Simulation summary

[r2SCAN+rVV10] pristine amorphous Al2O3 surface, reaction Al* + 3 H(Me2amd)(g) → Al vacancy holding 3 H + Al(Me2amd)3(g) (Me2amd = N,N'-dimethylacetamidinate) at a top Al atom (originally bonded to 3 O), periodic surface cell, 1.11 nm² in area (remark: this method missed its lab check on which materials etch; one patch of a glass that a learned potential made): overall energy of reaction per atom etched = -1.80 eV